Computed values

Compound, System, Theory, Remark, E_vac − E_CBM [eV]
AgBr, sheet, revTPSS, -, 4.44
ordered W0.5Mo0.5O3, "freestanding sheet, ε_yy = +2%, other strain components zero, y in-plane and ⊥ shortest lattice vector", GGA-PBE, doubtful, 7.25
NaBiCl4, sheet, RPBE, -, 4.92
ordered MoSe1.5S0.5, freestanding sheet, revPBE, doubtful, 4.03
ordered SnS1.5Se0.5, "freestanding sheet, in-plane strain: +2%, biaxial", rSCAN, doubtful, 5.28
GaS, sheet, rSCAN, -, 3.76
GeTaVS6, "freestanding sheet, in the unit cell of SnTaVS6", LDA, -, 5.64
Sb3GaSe4Te2, "sheet, +3% biaxial strain in its plane", GGA-PBE, doubtful, 4.50
ordered GeS0.5Se0.5, freestanding sheet, PBE0@PBE, -, 2.79
Bi3SbS6, freestanding sheet, PBE+D3(BJ), doubtful, 5.16
SnSe, freestanding sheet, HSE, -, 3.36
WTe2, freestanding sheet, GGA-PBEsol, -, 3.54